## Fr3Mn2Br8 [R-3m]
r²SCAN+U+rVV10 results
nearest neighbours (Mn–Br): 2.45 Å
nearest neighbours (Fr–Br): 3.59 Å

## NpCuTlSe₃ [No. 63]
r²SCAN+rVV10 results
electrons per atom (filled shells, Np 5f): 4.0
band centre from the valence band top (filled shells, Np 5f): -0.85 eV
electrons per atom (filled shells, Se 4p): 4.5
band centre from the valence band top (filled shells, Se 4p): -2.47 eV

## AlAuNi₂ [No. 59]
r2SCAN results
interband ε2 (3 eV): 12
interband ε2 (5 eV): 5.8

## La5Pb3 [P63/mcm]
r2SCAN results
remark: metallic, and in good metals electrons carry most of the heat
bulk over shear modulus: 1.87
longitudinal sound speed: 3.22 km/s
transverse sound speed: 1.80 km/s
mean sound speed: 2.00 km/s
Debye temperature: 181 K
minimum lattice thermal conductivity: 0.35 W/(m K)